DFT results

formula & space group & case & theory & result \\
\hline
A15 V3Ge & Pm-3n & -2.4% uniaxial strain along [110] & r²SCAN & density ρ 7.089 g/cm³; mean nearest-neighbour (NN) spacing 2.414 Å; minimum first-shell coordination distance d_min of Ge 2.631 Å; first-shell Ge bond distance (max.) 2.653 Å; strain averaged over the two transverse directions 0.916 % \\
CsAuF6 & R-3 & - & PBEsol & formation energy per atom -1.6 eV per atom \\